Computed values

CsCaBi intermetallic in P4/nmm; r2SCAN+rVV10 shifted to the HSE06 gap; calculated onset above band gap: 0.20 eV; onset of direct absorption at 10 per μm: 2.30 eV; direct absorption at 589 nm: 3.5 per μm; efficiency of an ideal solar cell 0.5 μm thick by direct absorption: 22.2 %
potassium sodium gallium antimonide (K₆Na₃GaSb₄) in P6₃/mmc; r2SCAN+rVV10 shifted to the HSE06 gap; calculated onset above band gap: 0.13 eV; onset of direct absorption at 10 per μm: 2.07 eV; direct absorption at 589 nm: 13 per μm; efficiency of an ideal solar cell 0.5 μm thick by direct absorption: 28.2 %
FrRb₄Au₅ intermetallic in P4/mmm; r2SCAN shifted to the HSE06 gap + spin-orbit coupling; calculated onset above band gap: 1.11 eV; onset of direct absorption at 10 per μm: 2.08 eV; direct absorption at 589 nm: 11 per μm; efficiency of an ideal solar cell 0.5 μm thick by direct absorption: 4.0 %
Co7Sb2O12 in C2; r2SCAN+U shifted to the HSE06 gap; calculated onset above band gap: 1.25 eV; onset of direct absorption at 10 per μm: 4.31 eV; direct absorption at 589 nm: 0.00 per μm; efficiency of an ideal solar cell 0.5 μm thick by direct absorption: 2.7 %
Na₄BaBi₂ intermetallic in R3̄m; r2SCAN+rVV10 shifted to the HSE06 gap; calculated onset above band gap: 0.11 eV; onset of direct absorption at 10 per μm: 1.79 eV; direct absorption at 589 nm: 43 per μm; efficiency of an ideal solar cell 0.5 μm thick by direct absorption: 18.9 %
GaNb4Te6Se2 in Imm2; r2SCAN+rVV10 shifted to the HSE06 gap; calculated onset above band gap: 0.10 eV; onset of direct absorption at 10 per μm: 1.16 eV; direct absorption at 589 nm: 24 per μm; efficiency of an ideal solar cell 0.5 μm thick by direct absorption: 17.8 %
RhGeTe3 in R-3; r2SCAN+rVV10 shifted to the HSE06 gap; calculated onset above band gap: 0.63 eV; onset of direct absorption at 10 per μm: 1.45 eV; direct absorption at 589 nm: 27 per μm; efficiency of an ideal solar cell 0.5 μm thick by direct absorption: 11.1 %
rubidium barium iridium oxide (Rb₂Ba₂IrO₆) in C2/m; r2SCAN shifted to the HSE06 gap; calculated onset above band gap: 0.10 eV; onset of direct absorption at 10 per μm: 2.43 eV; direct absorption at 589 nm: 0.00 per μm; efficiency of an ideal solar cell 0.5 μm thick by direct absorption: 11.5 %
KNaCu2Se2 in P-3m1; r2SCAN shifted to the HSE06 gap; calculated onset above band gap: 0.01 eV; onset of direct absorption at 10 per μm: 2.29 eV; direct absorption at 589 nm: 7.4 per μm; efficiency of an ideal solar cell 0.5 μm thick by direct absorption: 32.5 %
cesium cerium scandium sulfide (Cs₂CeSc₂S₆) in C2/m; r2SCAN+rVV10 shifted to the HSE06 gap; calculated onset above band gap: 0.37 eV; onset of direct absorption at 10 per μm: 3.03 eV; direct absorption at 589 nm: 0.00 per μm; efficiency of an ideal solar cell 0.5 μm thick by direct absorption: 7.0 %
AgCdO2 in C2/m; r2SCAN shifted to the HSE06 gap; calculated onset above band gap: 0.27 eV; onset of direct absorption at 10 per μm: 1.01 eV; direct absorption at 589 nm: 44 per μm; efficiency of an ideal solar cell 0.5 μm thick by direct absorption: 18.8 %
barium gallium molybdenum oxide (Ba₂GaMoO₆) in I4/mmm; r2SCAN+U shifted to the HSE06 gap; calculated onset above band gap: 1.66 eV; onset of direct absorption at 10 per μm: 3.27 eV; direct absorption at 589 nm: 0.32 per μm; efficiency of an ideal solar cell 0.5 μm thick by direct absorption: 3.1 %
bismuth zinc vanadium oxide (Bi₂ZnVO₆) in P4mm; r2SCAN+U shifted to the HSE06 gap; calculated onset above band gap: 0.94 eV; onset of direct absorption at 10 per μm: 3.90 eV; direct absorption at 589 nm: 0.00 per μm; efficiency of an ideal solar cell 0.5 μm thick by direct absorption: 2.1 %
C18H16B2F8N4 in P-1; r2SCAN+rVV10 shifted to the HSE06 gap; calculated onset above band gap: 0.04 eV; onset of direct absorption at 10 per μm: 2.89 eV; direct absorption at 589 nm: 0.00 per μm; efficiency of an ideal solar cell 0.5 μm thick by direct absorption: 6.1 %
yttrium telluride (Y₂Te₃) in C2/c; r2SCAN shifted to the HSE06 gap + spin-orbit coupling; calculated onset above band gap: 0.90 eV; onset of direct absorption at 10 per μm: 2.12 eV; direct absorption at 589 nm: 9.0 per μm; efficiency of an ideal solar cell 0.5 μm thick by direct absorption: 11.4 %
copper hafnium selenide (Cu₂HfSe₃) in C2/m; r2SCAN shifted to the HSE06 gap; calculated onset above band gap: 0.36 eV; onset of direct absorption at 10 per μm: 2.30 eV; direct absorption at 589 nm: 7.5 per μm; efficiency of an ideal solar cell 0.5 μm thick by direct absorption: 22.1 %
Cs2ZrP2 in Ibam; r2SCAN+rVV10 shifted to the HSE06 gap; calculated onset above band gap: 0.01 eV; onset of direct absorption at 10 per μm: 1.79 eV; efficiency of an ideal solar cell 0.5 μm thick by direct absorption: 32.7 %
lead titanium oxide (PbTiO₃) in Imma; r2SCAN shifted to the HSE06 gap; calculated onset above band gap: 0.64 eV; onset of direct absorption at 10 per μm: 3.87 eV; direct absorption at 589 nm: 0.00 per μm; efficiency of an ideal solar cell 0.5 μm thick by direct absorption: 2.5 %
CaSiP₂ in C2/c; r2SCAN shifted to the HSE06 gap; calculated onset above band gap: 0.64 eV; onset of direct absorption at 10 per μm: 2.94 eV; direct absorption at 589 nm: 0.18 per μm; efficiency of an ideal solar cell 0.5 μm thick by direct absorption: 12.8 %
thallium praseodymium telluride (TlPrTe₂) in R3̄m; r2SCAN+rVV10 shifted to the HSE06 gap (remark: 4f levels left out); calculated onset above band gap: 1.23 eV; onset of direct absorption at 10 per μm: 2.74 eV; direct absorption at 589 nm: 0.097 per μm; efficiency of an ideal solar cell 0.5 μm thick by direct absorption: 6.4 %
cesium cerium scandium telluride (Cs₃CeSc₂Te₆) in C2/m; r2SCAN+rVV10 shifted to the HSE06 gap; calculated onset above band gap: 1.20 eV; onset of direct absorption at 10 per μm: 3.21 eV; direct absorption at 589 nm: 0.30 per μm; efficiency of an ideal solar cell 0.5 μm thick by direct absorption: 6.1 %
MgNb₂Co₃Bi₃ intermetallic in Cc; r2SCAN shifted to the HSE06 gap; calculated onset above band gap: 0.19 eV; onset of direct absorption at 10 per μm: 1.80 eV; direct absorption at 589 nm: 43 per μm; efficiency of an ideal solar cell 0.5 μm thick by direct absorption: 27.1 %
Ba13Sn8Si6As22 in I-42m; r2SCAN+rVV10 shifted to the HSE06 gap; calculated onset above band gap: 0.24 eV; onset of direct absorption at 10 per μm: 2.06 eV; direct absorption at 589 nm: 12 per μm; efficiency of an ideal solar cell 0.5 μm thick by direct absorption: 25.9 %
zirconium sulfide (ZrS₂) in I4/m; r2SCAN+rVV10 shifted to the HSE06 gap; calculated onset above band gap: 0.12 eV; onset of direct absorption at 10 per μm: 2.52 eV; direct absorption at 589 nm: 1.2 per μm; efficiency of an ideal solar cell 0.5 μm thick by direct absorption: 19.2 %